First-principles data

## Zn_Al near the a-Al2O3/a-InGa3Zn2O8 interface, 2.0 Å from interface 2 in a-Al2O3, coordinated by 4 O
HISS results
remark: one site in one model; a metastable level in HSE06; the same calculation in HSE06 missed its lab check
transition level above valence band of amorphous InGa3Zn2O8 (0/-1): 2.10 eV

## N on O's site near the interface of amorphous HfO2 on amorphous InGa3Zn2O8, 1.9 Å into the amorphous HfO2 from interface 1, at a site bonded to 3 Hf + 1 Zn
HSE06 hybrid DFT results
remark: one site in one model; one charge is only metastable; includes a wider rearrangement of the stack; not converged with the cell's size; this method missed its lab check
transition level above valence band of amorphous InGa3Zn2O8 (+4/+3): 3.08 eV
transition level below conduction band of amorphous InGa3Zn2O8 (+4/+3): -0.22 eV
transition level above valence band of amorphous HfO2 (+4/+3): 2.53 eV
transition level below conduction band of amorphous HfO2 (+4/+3): 3.03 eV
transition level above valence band of amorphous InGa3Zn2O8 (+3/+2): 3.36 eV
transition level below conduction band of amorphous InGa3Zn2O8 (+3/+2): -0.50 eV